Computed values

[DFT-PBEsol] rock salt ZnO with Li on 25% of the cation sites and Al on 25% of the cation sites, stress-free, one quasi-random Zn24Li12Al12O48 cell (remark: not checked against measurements): unit-cell edge length a = 4.156 Å
[r2SCAN on HSE06 geometries] monoclinic Ga2O3, (Li_{Ga}–Si_{Ga}) defect complex, charge +1, spin 1, on the Ga site with 4 O at a mean 1.84 Å and the Ga site with 4 O at a mean 1.84 Å, about C1 symmetry, nucleus: O with 3 Ga at 1.85 to 2.00 Å, 4.93 Å from the atom with the most spin: ¹⁷O quadrupole coupling constant = 2.77 MHz, spin density integrated over the atom's Voronoi cell = 0.161 electrons
[RPBE//rev-vdW-DF2] reaction CH3N(CH)CH3* → N(CH3)2* + CH* on Al-terminated D0₂₃-ZrAl3(110): barrier height from the adsorbed reactant to the transition state = 0.68 eV
[ωB97M-V without VV10//ωB97X-D3(BJ)] gaseous Ti(OtBu)4, name: tetrakis(tert-butoxo)titanium: μ_tot = 1.52 D
[B3LYP-D4/C-PCM] first transition state in the aqueous cleavage of the Si-O bond of SiF3-OH by H3PO4, 3 further explicit waters, etchant at 1 mol/L, associative path; at this point: Si-O forms: unsigned wavenumber of the imaginary mode = 101 cm⁻¹
[r2SCAN on HSE06 geometries] rutile GeO2 in P42/mnm, no. 136, Y_{Ge}, charge 0, spin 1/2, about Cs symmetry, nucleus: Ge with 6 O at 1.87 to 1.92 Å, 3.22 Å from the atom with the most spin: ⁷³Ge quadrupolar coupling constant = 18.0 MHz, spin density integrated over the atom's Voronoi cell = -0.002 electrons
[r2SCAN+rVV10] polar orthorhombic (Pca21) ZrO2 with Sc on 12.5% of the cation sites and compensating vacancies on 3.12% of the O sites, (111) film at 0% biaxial strain, one quasi-random Zr28Sc4O62 cell, single domain, axis 1 the long one and 3 along the polarization as counted from fluorite (remark: not checked against measurements; the polar phase is strongly distorted; functionals disagree widely): out-of-plane d33,f of a substrate-clamped film = 2.07 pm/V
[HSE06 on r2SCAN geometries] Ga-Zn-O in the amorphous phase (Ga:Zn at. ratio 1:5), Zn atom (neighbours O at 1.90, 1.97 and 2.06 Å; H at 1.63 Å; nearest metal Zn at 2.83 Å; 1.63 Å from the defect) at an O vacancy holding one H (charge +1; as H on metal; the missing O was bonded to 1 Ga and 2 Zn; nearest metals Zn at 1.7 Å, Zn at 1.9 Å, Ga at 2.4 Å, Zn at 2.8 Å and Zn at 2.8 Å) (remark: such values missed their lab check; a learned potential made the glass): zinc-67 quadrupolar coupling C_Q = 24.3 MHz, asymmetry parameter η of the electric field gradient tensor = 0.16
[r2SCAN+rVV10] bare Cu(111), surface Cu atom (bonded to 9 Cu, and to C and Co of the adsorbate; 0.1 Å above the adsorbate-free surface's top heavy atom) beside the adsorbed product of the step CoCp(CO)2 → Co(C5H5)(CO)* + CO*, coverage 1.14 per nm² (remark: not fully relaxed in its magnetic state; the product may have lower forms): smallest bond length d(Cu–Cu) = 2.50 Å, maximum bond distance r_max(Cu–Cu) = 2.55 Å, length of the Cu-C bond to the adsorbed species = 2.09 Å, length of the Cu-Co bond to the adsorbed species = 2.46 Å
[r2SCAN on HSE06 geometries] α-Al2O3 in R-3c, no. 167, (C_{O}–C_{O}) defect complex, charge -1, spin 1/2, about C1 symmetry, nucleus: Al with 5 O at 1.87 to 2.05 Å and 1 C at 1.92 Å, 2.76 Å from the atom with the most spin: quadrupole coupling constant CQ(²⁷Al) = -9.80 MHz, spin density integrated over the atom's Voronoi cell = 0.048 electrons
[TASK on r2SCAN geometries] GaAlAs2 (P-4m2) with Cd on 3.12% of the Al sites (3.4×10²⁰ cm⁻³), ordered alloy, periodic array of neutral dopants, at the undoped r2SCAN lattice, no spin-orbit coupling (remark: not checked against measurements): EV − EF = 0.112 eV, Fermi level position below the conduction band minimum = 2.019 eV
[r2SCAN+rVV10] one N atom on free-standing monolayer h-BN with a four-atom hole (one B and its three neighbours) (remark: bonds of the sheet break open; only between two bound sites, not for getting free; leaving the opening costs more; changing places with one of the sheet's atoms may be far easier): ZPVE correction to the penetration barrier from the adsorption site = -0.01 eV
[optB88-vdW//rev-vdW-DF2] splitting of Al(CH3)3* into Al(CH3)2* and CH3* on the (10-15) face of ruthenium with preadsorbed aluminum at 5.9 × 10¹⁴ cm⁻², in-plane cell area 1.35 nm² (remark: the same calculation in rev-vdW-DF2 missed its lab check on clean surfaces' barriers; no saddle, as the path falls straight to the products; further bonds break past the saddle): top of the proposed energy profile, with the gas-phase reactant as the zero of energy = -1.69 eV
[collision-limit rate theory on ωB97M-V//ωB97X-D3(BJ)] the gas-phase ligand exchange AlH2(CH3) + BH3 → AlH3 + BH2CH3 (remark: not checked against measurements; no saddle was found, and the real rate may be far lower; the pair may be trapped as a complex): upper limit to log₁₀ k at 100 °C (high-pressure limit, k in cm³ molecule⁻¹ s⁻¹) = -9.2, upper limit to log₁₀ k at 200 °C (high-pressure limit, k in cm³ molecule⁻¹ s⁻¹) = -9.1, upper limit to log₁₀ k at 300 °C (high-pressure limit, k in cm³ molecule⁻¹ s⁻¹) = -9.1, upper limit to log₁₀ k at 400 °C (high-pressure limit, k in cm³ molecule⁻¹ s⁻¹) = -9.1
[r2SCAN on r2SCAN+rVV10 geometries] fluorinated monoclinic HfO2(-111) with a surface F density of 18.3 × 10¹⁴ cm⁻², C atom (bonded to 3 H and Si; one of 3 alike) of intact adsorbed SiHMe3, surface concentration Γ = 0.76 nm⁻² (remark: the surface is metastable, as it has a lower form; a bond of the surface opens): Q_Bader of C (ground state) = -0.81 e, C Bader charge (core-hole state, incl. hole charge) = -1.42 e, adsorbate's uptake of Bader electrons in response to core ionisation (overstates the charge transfer) = 0.08
[PBEsol on r2SCAN+rVV10 geometries] SrVO3(001)/Pca2_1-Hf0.5Zr0.5O2(001)/SrVO3(001) heterostructure in short circuit with SrO electrode termination at both interfaces, 8 cation planes thick, ordered alloy, cubic perovskite SrVO3 strained to fit the film, abrupt single-domain model, polarization counted from cubic fluorite (remark: not checked against measurements; the electrode is strained by up to 6.8%; sensitive to spin): out-of-plane electric field in the film (negative when opposite to the polarization) = 4.2 MV/cm
[rev-vdW-DF2] reaction Rh(C2H4)2(acac)* → Rh(CH3C(O)CHC(CH2)O)(C2H4)2* + H* on Rh(211) precovered with 5.6 CH3 per nm², 1.78 nm² cell, acac: acetylacetonate: transition-state C–H bond length for the bond being broken = 1.45 Å, transition-state imaginary-mode wavenumber with immobile slab atoms, sign dropped = 732 cm⁻¹, net Bader charge of the adsorbate at the transition state = -0.42 e, ZPE correction to Ea,fwd = -0.15 eV
[DFT-HSE06] zinc-blende GaAs in F-43m, vanadium (V, which isn't a vacancy) on Ga's site, charge 0, spin 1, about Td symmetry, nucleus: Ga with 4 As at 2.45 to 2.46 Å, 4.02 Å from the atom with the most spin, mean of 12 alike (remark: the isotropic part lacks core polarization): gallium-69 contact hyperfine constant = 23.7 MHz, ⁶⁹Ga anisotropic hyperfine parameter b (A∥ = a + 2b) = 0.86 MHz
[ωB97M-V/SMD//B3LYP-D4 with no outer waters] [Co(NO3)3(H2O)3]- (solvent: water), octahedral, quartet, ligand bound by 3 O; ligand, in any protonation state: nitrate: minimum Co–O(ligand) Wiberg bond order = 0.15, highest Co–O Wiberg bond index to the ligand = 0.16, lowest Co–H2O bond order (Wiberg) = 0.16, maximum Co–OH₂ Wiberg bond index = 0.17
[rev-vdW-DF2] bare WC(0001), ending in W, ordered monolayer of the thiol C18H38S (R-SH → RS* + ½ H2, R = octadecyl) (remark: not checked against measurements; a small difference, which magnifies errors): reaction energy ΔEr per molecule inserted into the monolayer (from 3.90 to 4.55 molecules/nm², negative if downhill) = -3.5 eV, reaction energy ΔEr per molecule inserted into the monolayer (from 4.55 to 5.47 molecules/nm², negative if downhill) = -1.9 eV
[DFT-r2SCAN] Ga-Zn-O in the amorphous phase (Ga:Zn at. ratio 1:1), Ga atom (bonded to 4 O; 3.85 Å from the defect) (the lower in shift of 2 such) at an O vacancy (charge +2; the missing O was bonded to 1 Ga and 3 Zn; nearest metals Ga at 2.1 Å, Zn at 2.7 Å, Zn at 2.8 Å, Zn at 2.9 Å and Ga at 3.2 Å) (remark: not checked against measurements; a learned potential made the glass; includes a lasting rearrangement of the glass; without the cell's charged background, about 0.2 eV higher per unit of positive charge; with the core hole its sign may differ): initial-state gallium 1s core-electron binding energy minus its mean value in the film without defects = -0.16 eV, Ga 1s BE shift (initial state only, same atom, defective minus pristine) = -0.18 eV
[DFT-HSE06] oxygen interstitial defect in amorphous In-Ga-Zn oxide of metal composition In:Ga:Zn = 3:1:1, site hosting a peroxo group at defect charge 0, one O neighboring Zn at 1.99 Å and In at 2.18 Å, its partner three In at 2.15, 2.24 and 2.64 Å, Fermi level at the bottom of the conduction band, with respect to 1/2 O2 (remark: a learned potential made the glass; not checked against measurements, and a related check on crystals missed; one site in one model): defect formation energy, q = 0 = 0.62 eV
[DFT-r2SCAN] complex of hydrogen with silicon-site nitrogen close to where Si2N2O meets (001)-oriented Si, depth in Si = 3.9 Å, relative to interface 1 (remark: one site in one model; this method missed its lab check): Si-H bond length, charge state +1 = 1.484 Å, ωe of the Si-H stretch, charge state +1 = 2203 cm⁻¹, anharmonic Si–H stretch-mode frequency at charge state +1 = 2130 cm⁻¹, harmonic Si-D stretch wavenumber at charge state +1 = 1585 cm⁻¹, anharmonic stretch wavenumber of the Si-D bond, charge +1 = 1547 cm⁻¹
[DFT-r2SCAN] Ga-Zn-O in the amorphous phase (Ga:Zn at. ratio 2:1), O atom (bonded to 2 Ga and 1 Zn; 3.64 Å from the defect) at interstitial H (charge -1; as a hydroxyl; nearest metals Zn at 2.3 Å, Ga at 2.4 Å, Zn at 2.9 Å, Ga at 2.9 Å and Ga at 3.1 Å) (remark: such values missed their lab check; a learned potential made the glass; metals trap two of the electrons; includes a lasting rearrangement of the glass): ¹⁷O QCC (C_Q) = 5.44 MHz, asymmetry parameter η of the electric field gradient tensor = 0.39